Y$_2$O$_2$Se (space group P-3m1, No. 164) was studied in r²SCAN+rVV10, where its magnetic moment equals 0.00 μ_B/atom.
Within r2SCAN, double perovskite Ba$_2$CaIrO$_6$ is found to have a magnetic moment of 0.00 μ_B/atom.